one-shot HSE06 on r2SCAN+rVV10 orbitals and geometries gives a free-standing (001) film of 6 cation layers cut from polar orthorhombic (Pca21) ZrO2 (polar axis c, 1×2 cell, with 1 × (OH⁻ added on the positive face and H⁺ added on the negative face) per 53 Å² cell) (remark: not checked against measurements; sensitive to the arrangement of H; the k-mesh can miss a band edge) an electron affinity from the bulk CBM at the positive polar surface of 3.37 eV and an electron affinity E$_{vac}$ − E$_{C}$ (bulk E$_{C}$, surface with negative bound polarization charge) of 2.15 eV.

HSE06 on r2SCAN+rVV10 geometries gives a free-standing (110) film of 8 cation layers cut from polar orthorhombic (Pca21) HfO2 (polar axis c, at +3% biaxial strain, bare) (remark: not checked against measurements; the k-mesh can miss a band edge) an electron affinity from the bulk CBM, averaged over both surfaces of 0.87 eV.

r2SCAN+rVV10 gives a substrate-free Hf$_{0.5}$Zr$_{0.5}$O$_{2}$ film with a thickness of 3 cation layers, cut parallel to the (111) plane of the polar Pca21 crystal (polar axis c, Hf and Zr in alternate planes, with 1 × (OH⁻ added on the positive face and H⁺ added on the negative face) per 45 Å² cell) (remark: not checked against measurements; sensitive to the arrangement of H; the k-mesh can miss a band edge) an electron affinity from the bulk CBM at the positive polar surface of 2.44 eV and an electron affinity E$_{vac}$ − E$_{C}$ (bulk E$_{C}$, surface with negative bound polarization charge) of 2.01 eV.